First-principles data

| Formula | Space group | Case | Method | Remark | Result |
|---|---|---|---|---|---|
| W | Im-3m | In randomly substituted for W, 3.0 per 100 lattice sites, atoms at rest, averaged over directions | LDA + Kubo-Greenwood on PBEsol geometries | spin-orbit coupling, which is left out, would probably raise it | residual electrical resistivity 25.3 micro-ohm cm; residual resistivity per unit defect concentration 8.4 μΩ cm per % of sites |
| Co35Mo65 with an amorphous structure | - | melt-quenched, begun with parallel moments, atoms at rest, two spin channels in parallel | LDA + Kubo-Greenwood on PBEsol geometries | the same calculation in PBEsol missed its lab check on glasses; spin mixing could raise it; a learned potential made the glass | ρ0 102 micro-ohm cm |